Calculated properties

crystal & space group & case & theory & specific surface energy [J/m^2] \\
\hline
InPt$_4$ (1 0 0) surface & I4/m, tetragonal & 9.4 Å thick layer & PET-OMAD-S (machine-learned potential) & 1.64 \\